Simulation summary

| Crystal | Symmetry | System | Theory | Theoretical HOMO-LUMO gap [eV] |
|---|---|---|---|---|
| 2H-Si | - | neutral silicon vacancy, simulation box of 36 atoms | r2SCAN | 0.000 |
| In4N2PAs | I-42m | neutral P-on-As antisite, 32-atom cell | HSEsol | 0.000 |